DFT results

1. cyclo[C(CHCH3)CHCHCHCH] surface species on rhodium (211): rev-vdW-DF2 d_min(C–Rh), adsorbate C to surface Rh 2.10 angstrom, longest intra-adsorbate C-C bond length 1.51 angstrom